Simulation summary

revPBE predicts that HgZnO2 in P3m1 has a formation energy of -0.8 eV/atom.
PBEsol predicts that ordered HgSe0.5Te0.5 in R-3m, no. 166 has a density of states within about 0.2 eV of the Fermi level of 0.570 states/eV per atom and a mean Fermi velocity of 6.747 10⁵ m/s.
r²SCAN+D3(BJ) predicts that W3NbS4Te4 in P3m1 (+2.4% biaxial strain in the (0001) plane) (remark: doubtful) has a density of states within about 0.4 eV of the Fermi level of 0.223 states/eV per atom.
AM05 predicts that Sn4CuAu3 in P-3m1, no. 164 (biaxial ε∥ = +1%, (0001) plane) has a density of states at the Fermi level of 0.337 states/eV per atom, an energy relative to the unstrained cell of 2.098 meV/atom and a mean in-plane stress, positive in tension of 1.493 GPa.